formula; space group; case; functional; remark; formation energy E_f [eV]
tetragonal tantalum(IV) carbide; I4/mmm, no. 139; neutral Ta-site vacancy (V_{Ta}), (001) biaxial strain ε = -1.6%, 32-atom cell, C-rich limit; GGA-PBEsol; -; 3.03
rhombohedral zinc monoxide; R3m, no. 160; neutral Zn-site vacancy (V_{Zn}) (site 2 of 3), 24-atom supercell, O-rich conditions; MACE-MPA-0+D3(BJ) (machine-learned potential); -; 1.98
rhombohedral Sn2AuSb; R-3m, no. 166; neutral Sb-on-Au antisite (Sb_{Au}), 28 atoms per supercell, pure elements as reference; GGA-PBEsol; doubtful; 0.31
monoclinic PdTi8Si2Sb4; C2, no. 5; neutral Si-site vacancy (V_{Si}), 30 atoms per supercell, pure elements as reference; GGA-PBEsol; doubtful: it relaxed to a cell whose proportions differ from the given one's by over 8%; 4.26
PtPd2Cu9; P4/mmm; neutral Cu vacancy (site 4 of 4), 48-atom cell, from the pure elements; r²SCAN; -; 1.31
monoclinic Sc6Te2Se; C2/m, no. 12; neutral Sc-site vacancy (V_{Sc}) (next to 2 Se), 27 atoms per supercell, pure elements as reference; r²SCAN+SOC; doubtful: it includes the strain energy of another functional's geometry; 0.67
orthorhombic PtIrSc2; Cmmm, no. 65; neutral Ir-site vacancy (V_{Ir}), 32 atoms per supercell, pure elements as reference; PET-OMAD-S (machine-learned potential); -; 1.75
tetragonal ZnAu4Sr2Ge3; P-4m2, no. 115; neutral Ge-site vacancy (V_{Ge}) (4-fold site), 30 atoms per supercell, pure elements as reference; HSE; doubtful: it includes the strain energy of another functional's geometry; 1.14
CsRb3Cu2As2; Pm; neutral Rb vacancy (next to 4 As, 2 Cs, 4 Cu and 5 Rb), 32-atom cell, from the pure elements; PET-OMat-S (machine-learned potential); -; 0.51
tetragonal TiHf3N4; P4/mmm, no. 123; neutral Ti-on-Hf antisite (Ti_{Hf}) (site 2 of 2), 32 atoms per supercell, pure elements as reference; r²SCAN; -; -0.03
Zr4SnSe10; -; neutral Se vacancy (site 4 of 5) in a sheet, 30-atom cell, from the pure elements; HSE; doubtful: it includes the strain energy of another functional's geometry; 1.06
tetragonal Ga6HfSc; P4/mmm, no. 123; neutral Ga-site vacancy (V_{Ga}) (next to 8 Ga, 2 Hf and 2 Sc), 32 atoms per supercell, pure elements as reference; r²SCAN; -; 0.41
monoclinic Sn5Ge9Si2; Cm, no. 8; neutral Ge-site vacancy (V_{Ge}) (site 7 of 9), 48 atoms per supercell, pure elements as reference; HSE; doubtful: it includes the strain energy of another functional's geometry; 2.95
tetragonal GaCu2BaS4; I-42m, no. 121; neutral C in an interstitial position (C_{i}), 32 atoms per supercell, pure elements as reference; optB88-vdW; doubtful: it includes the strain energy of another functional's geometry; 3.27
hexagonal RuNbGe; P-6m2, no. 187; neutral Ru-on-Ge antisite (Ru_{Ge}), 36 atoms per supercell, pure elements as reference; vdW-DF3-opt2; doubtful: it includes the strain energy of another functional's geometry; 1.86
VCuAl; I4mm; neutral H interstitial, 27-atom cell, from the pure elements; HSE; doubtful: it includes the strain energy of another functional's geometry; -0.15
Ca2Ir3AuGe4; P-4m2; neutral Au-on-Ge antisite (site 2 of 3), 30-atom cell, from the pure elements; r²SCAN; -; 1.35
CaMg5Se6; C2/m; neutral Mg vacancy (site 1 of 3), 36-atom cell, from the pure elements; r²SCAN+SOC; doubtful: it includes the strain energy of another functional's geometry; 4.92
monoclinic Au3Pd2La2; C2/m, no. 12; neutral B in an interstitial position (B_{i}), 28 atoms per supercell, pure elements as reference; r²SCAN; -; 1.47
hexagonal Mo3WS4Te4; P-6m2, no. 187; neutral S-site vacancy (V_{S}) (next to 3 W), 48 atoms per supercell, pure elements as reference; PET-OMat-S (machine-learned potential); doubtful: it includes the strain energy of another functional's geometry; 3.43
hexagonal Mo2WSe2Te4; P-6m2, no. 187; neutral Mo-on-W antisite (Mo_{W}), 36 atoms per supercell, pure elements as reference; GGA-PBEsol; doubtful: it includes the strain energy of another functional's geometry; -0.38
rhombohedral Ti8C4N3O; R-3m, no. 166; neutral Ti-site vacancy (V_{Ti}) (next to 3 C and 3 N), 32 atoms per supercell, pure elements as reference; MACE-MPA-0 (machine-learned potential); -; 5.89
Mg6ZnIn2; P-62m; neutral In vacancy, 27-atom cell, from the pure elements; r²SCAN; doubtful; 1.20
UCu2As2; P-3m1; neutral As-on-Cu antisite, 30-atom cell, from the pure elements; HSE; doubtful: it includes the strain energy of another functional's geometry; 1.84
trigonal Cu2CaBaSi2; P-3m1, no. 164; neutral Si-on-Cu antisite (Si_{Cu}), 24 atoms per supercell, pure elements as reference; HSE; doubtful: it includes the strain energy of another functional's geometry; -1.21
monoclinic SnZrSr2O6; C2/m, no. 12; neutral Sr-site vacancy (V_{Sr}), 30 atoms per supercell, pure elements as reference; GGA-PBEsol; -; 9.18
rhombohedral Al3Ga4Sb7; R3, no. 146; neutral Al-site vacancy (V_{Al}), 28 atoms per supercell, pure elements as reference; LDA; doubtful: it includes the strain energy of another functional's geometry; 2.60
orthorhombic Ga3Ba4Ge; Pmm2, no. 25; neutral Ga-site vacancy (V_{Ga}) (site 1 of 3), 32 atoms per supercell, pure elements as reference; r²SCAN; -; 1.29
orthorhombic PdPtMg2; Cmmm, no. 65; neutral Pd-on-Pt antisite (Pd_{Pt}), 32 atoms per supercell, pure elements as reference; r²SCAN; -; 0.40
orthorhombic GaSc6YN8; Pmm2, no. 25; neutral Sc-site vacancy (V_{Sc}) (site 5 of 6), 32 atoms per supercell, pure elements as reference; HSE; doubtful: it includes the strain energy of another functional's geometry; 10.87
monoclinic AlIn7P7As; Pm, no. 6; neutral P-site vacancy (V_{P}) (site 3 of 7), 32 atoms per supercell, pure elements as reference; HSE; doubtful: it includes the strain energy of another functional's geometry; 2.94
hexagonal Al3Au7; P63mc, no. 186; neutral Au-site vacancy (V_{Au}) (7-fold site), 40-atom supercell, Al-rich conditions; SCAN+rVV10; doubtful: it includes the strain energy of another functional's geometry; 0.56